DFT results

the gas-phase reaction GaCl2(NiPr2) → GaCl2(NHiPr) + propene by PBE0-D3(BJ) (remark: not checked against measurements) → ΔH^‡(298 K), single step 279.5 kJ mol⁻¹, molar entropy of activation for one step at 298 K and 1 bar 8 J/(mol K)
gas-phase reaction CH3C(O)OH + Si(OH)3(Si(OH)3) → SiH(OH)3 + Si(OH)3(OC(O)(CH3)), second reactant: a molecular model of an oxygen vacancy, which is an Si-Si bond; surface modeled: silica by ωB97M-V//ωB97X-D3(BJ) (remark: not checked against measurements) → enthalpy barrier at 298 K with respect to the free reactants on the singlet potential energy surface 104.8 kJ mol⁻¹
gas-phase protolysis WH2Cp2 + HI → WHCp2I + H2 by r2SCAN-D4//ωB97X-D3(BJ) (remark: the same calculation in ωB97M-V missed its lab check on activation energies) → enthalpy barrier at 298 K with respect to the free reactants on the singlet potential energy surface 77.6 kJ mol⁻¹
gas-phase reaction SiH2I2 → SiHI + HI by CCSD(T)//ωB97M-V (remark: not checked against measurements; the saddle lies below the separated products) → ΔH^‡(298 K), single step 237.0 kJ mol⁻¹
gas-phase ligand-exchange reaction NbBr5 + SiH2Cl2 → NbBr4Cl + SiH2BrCl by PBE0-D3(BJ)//ωB97X-D3(BJ) (remark: not checked against measurements) → enthalpy barrier at 298 K with respect to the free reactants on the singlet potential energy surface 62.1 kJ mol⁻¹
gas-phase reaction Hf(CH3O)3Cp + SiH(NH2)3 → HfH(CH3O)3 + Si(NH2)3(cyclo[CHCHCHCHCH]), second reactant: a molecular model of a hydride on nitride; surface modeled: silicon nitride by PBE0-D3(BJ)//ωB97X-D3(BJ) (remark: not checked against measurements; the saddle lies below the separated products; another of the model's groups binds in the highest saddle, which may lie too low) → enthalpy barrier at 298 K with respect to the free reactants on the singlet potential energy surface 87.9 kJ mol⁻¹
gas-phase reaction TaF5 + H2O2 → Ta(OOH)F4 + HF by ωB97M-V//ωB97X-D3(BJ) (remark: this method missed its lab check on activation energies; the saddle lies below the separated products) → enthalpy barrier at 298 K with respect to the free reactants on the singlet potential energy surface 11.7 kJ mol⁻¹
the gas-phase protolysis In(CH3)3 + N2H4 → In(NH2NH)(CH3)2 + CH4 by CCSD(T)//ωB97X-D3(BJ) (remark: the same calculation in ωB97M-V missed its lab check on activation energies; its basis overbinds saddles with such heavy atoms, so the barrier is probably too low) → enthalpy barrier at 298 K with respect to the free reactants on the singlet potential energy surface 61.8 kJ mol⁻¹
silylation channel of the gas-phase MoOCl3 + SiH4 reaction leading to MoO(SiH3)Cl2 + HCl by CCSD(T)//ωB97X-D3(BJ) (remark: not checked against measurements; its basis overbinds saddles with such heavy atoms, so the barrier is probably too low) → activation enthalpy at 298 K relative to the separated reactants on the doublet surface 104.3 kJ mol⁻¹
gas-phase oxidative addition Ru(PhEt) + HI → RuH(PhEt)I, PhEt: ethylbenzene by PW6B95-D3(BJ)//ωB97X-D3(BJ) (ωB97X-V for some structures) (remark: the same calculation in ωB97M-V missed its lab check on activation energies) → activation enthalpy ΔH‡ at 298 K for the triplet pathway from isolated reactants -64.4 kJ mol⁻¹
gas-phase reaction BiMe3 + HF → BiMe2F + CH4 by ωB97M-V//PBE0-D3(BJ) (remark: not checked against measurements; the barrier from the reactants' complex may be much higher) → single-step enthalpy barrier at 298 K from separated reactants 95.3 kJ mol⁻¹, one-step Gibbs activation energy at 298 K and 1 bar with respect to the free reactants 135 kJ mol⁻¹, one-step Gibbs activation energy at 500 K and 1 bar with respect to the free reactants 162 kJ mol⁻¹, one-step Gibbs activation energy at 700 K and 1 bar with respect to the free reactants 188 kJ mol⁻¹
gas-phase reaction CH3CH(CH3)CHC(CH3)CH3 → Hdmpd + H2, Hdmpd: 2,4-dimethyl-1,3-pentadiene by RPBE//PBE0-D3(BJ) (remark: the same calculation in ωB97M-V missed its lab check on main-group barriers) → ΔH‡_298 (single step) 237.1 kJ mol⁻¹
gas-phase oxidative addition CuCp + Si2H6 → Cu(SiH3)2Cp by ωB97M-V//ωB97X-D3(BJ) (remark: this method missed its lab check on activation energies) → enthalpy barrier at 298 K with respect to the free reactants on the singlet potential energy surface -80.9 kJ mol⁻¹
gas-phase reaction Ti(N(CH3)2)4 + Si(NH2)4 → Ti(NHSi(NH2)3)(N(CH3)2)3 + HN(CH3)2, second reactant: a molecular model of an amino group; surface modeled: silicon nitride by PW6B95-D3(BJ)//ωB97X-D3(BJ) (remark: not checked against measurements; another of the model's groups binds in the highest saddle, which may lie too low) → enthalpy barrier at 298 K with respect to the free reactants on the singlet potential energy surface 22.8 kJ mol⁻¹
gas-phase reaction SiH2Cl2 + CH3CH(CH3)OH → SiH2ClOCH(CH3)2 + HCl by CCSD(T)//ωB97X-D3(BJ) (remark: the same calculation in ωB97M-V missed its lab check on activation energies) → enthalpy barrier at 298 K with respect to the free reactants on the singlet potential energy surface 30.7 kJ mol⁻¹
the gas-phase reaction Mo(OiPr)6 + H2O → Mo(OH)(OiPr)5 + iPrOH by ωB97M-V//PBE0-D3(BJ) (remark: not checked against measurements; the barrier from the reactants' complex may be much higher) → single-step enthalpy barrier at 298 K from separated reactants 64.4 kJ mol⁻¹, one-step Gibbs activation energy at 298 K and 1 bar with respect to the free reactants 121 kJ mol⁻¹, one-step Gibbs activation energy at 500 K and 1 bar with respect to the free reactants 158 kJ mol⁻¹, one-step Gibbs activation energy at 700 K and 1 bar with respect to the free reactants 195 kJ mol⁻¹
gas-phase reaction TeEt2 + NH3 → TeEt(NH2) + C2H6 by ωB97M(2)//PBE0-D3(BJ) (remark: not checked against measurements; the barrier from the reactants' complex may be much higher) → single-step enthalpy barrier at 298 K from separated reactants 294.8 kJ mol⁻¹
gas-phase reaction ZnMe(nBu) → ZnHMe + C4H8, C4H8: 1-butene by ωB97M-V//PBE0-D3(BJ) (remark: not checked against measurements) → ΔH^‡(298 K), single step 180.5 kJ mol⁻¹, GTS − G_reactants at 298 K and 1 bar, single step 185 kJ mol⁻¹, GTS − G_reactants at 500 K and 1 bar, single step 188 kJ mol⁻¹, GTS − G_reactants at 700 K and 1 bar, single step 190 kJ mol⁻¹
the gas-phase ligand exchange ZrCl4 + SiH2Cl2 → ZrHCl3 + SiHCl3 by CCSD(T)//ωB97X-D3(BJ) (remark: not checked against measurements; the saddle lies below the separated products; a lower saddle may exist; its basis overbinds saddles with such heavy atoms, so the barrier is probably too low) → enthalpy barrier at 298 K with respect to the free reactants on the singlet potential energy surface 98.6 kJ mol⁻¹
gas-phase reaction HCOOH → CO2 + H2 by ωB97M(2)//PBE0-D3(BJ) (remark: the same calculation in ωB97M-V missed its lab check on main-group barriers) → ΔH‡_298 (single step) 287.8 kJ mol⁻¹
gas-phase reaction RuF5 + SiH4 → RuHF4 + SiH3F by ωB97M(2)//PBE0-D3(BJ) (remark: not checked against measurements; the reactants first form a complex; oxidative addition wasn't searched) → single-step enthalpy barrier at 298 K from separated reactants -47.6 kJ mol⁻¹
the gas-phase reaction GaH2(OtBu) → GaH + tBuOH by r2SCAN-D4//PBE0-D3(BJ) (remark: not checked against measurements) → ΔH^‡(298 K), single step 213.1 kJ mol⁻¹
silylation channel of the gas-phase MoBr4 + SiH4 reaction leading to Mo(SiH3)Br3 + HBr by PW6B95-D3(BJ)//ωB97X-D3(BJ) (remark: not checked against measurements) → activation enthalpy ΔH‡ at 298 K for the triplet pathway from isolated reactants 119.1 kJ mol⁻¹
gas-phase reaction SiH2Me2 → SiMe2 + H2 by r2SCAN-D4//PBE0-D3(BJ) (remark: the same calculation in ωB97M-V missed its lab check) → ΔH^‡(298 K), single step 260.4 kJ mol⁻¹